- LiCu3ZnSi2S7 [Cc], (010) surface: r2SCAN E_surf 0.51 J m⁻²
- Pd6Au3H [Pmmn], (301) surface: r2SCAN E_surf 1.26 J m⁻²
- Gd2FeN3(011) [Immm, #71]: r2SCAN E_surf 1.81 J m⁻²
- chalcopyrite silver indium telluride(110): r2SCAN+rVV10 E_surf 0.39 J m⁻²
- Be4BPS4(11-23) [R3m, #160]: r2SCAN (remark: may be polar) E_surf 0.96 J m⁻²
- KLa2AsSe2(01-13) [P-3m1, #164]: r2SCAN+rVV10 E_surf 0.59 J m⁻²
- Na (sodium) [P4_2/mnm, #136], (110) slab: r2SCAN E_surf 0.24 J m⁻²; vs measured: Na (Im-3m): mean surface energy = 0.28 J/m²
- TaFeSn(311) [F-43m, #216]: r2SCAN E_surf 1.96 J m⁻²
- Ag3As2O7(011) [Pnma, #62]: r2SCAN E_surf 0.34 J m⁻²
- Zr36Ni11BiN12(101) [Pm, #6], non-spin-polarized: r2SCAN E_surf 1.71 J m⁻²
- TlBi15O8F32 [P1], (1-11) surface: r2SCAN+rVV10 E_surf 0.50 J m⁻²
- LaAuI2(201) [C2/m, #12]: r2SCAN+rVV10 (remark: perhaps lowered by a distortion) E_surf 0.23 J m⁻²